Task: estimate the DD-PBE0 on HSE06 geometries result for an As-on-Ga antisite adjacent to a H interstitial in zinc-blende GaAs (charge 0, spin 1/2, about C3v symmetry, nucleus: As with 3 Ga at 2.43 Å, 4.06 Å from the atom with the most spin) (remark: this charge is never the stable one; the isotropic part lacks core polarization).
Answer: ⁷⁵As isotropic hyperfine coupling constant a$_{iso}$ 96.3 MHz and axial hyperfine interaction parameter b for ⁷⁵As (where A∥ = a + 2b) 20.9 MHz